crystal; case; method; result
first TS of Zr-O cleavage (ZrO₂ cluster model Zr(OH)F₂-OZr(OH)₃, etching species F⁻, aqueous); "3 further explicit waters, etchant at 1 mol/L, a path on which the metal first binds the new group; at this point: Zr-F forms and H transfer"; ωB97M-V/SMD//B3LYP-D4; "Zr-O Wiberg bond order (bond to the leaving group) 0.84; intrinsic atomic orbital charge on the central Zr 1.80 e; intrinsic atomic orbital charge on the leaving O -0.84 e; Zr-F Wiberg bond order (forming bond) 0.04"
aqueous OH⁻ cleavage transition state of the Zr-O bond in the Zr(OH)₃-OZr(OH)₃ cluster model of ZrO₂; "4 further explicit waters, etchant at 1 mol/L, hydrolysis; at this point: Zr-O breaks"; ωB97M-V/SMD//B3LYP-D4; "Zr-O Wiberg bond order (bond to the leaving group) 0.06; intrinsic atomic orbital charge on the central Zr 1.74 e; intrinsic atomic orbital charge on the leaving O -0.86 e"